Computed values

| Crystal | Symmetry | Functional | Remark | Lattice constant a [Å] | Lattice constant b [Å] | Lattice constant c [Å] |
|---|---|---|---|---|---|---|
| orthorhombic FeIr$_{2}$Rh | Pmm2 | PBEsol | not the ground state | 2.675 | 3.737 | 5.302 |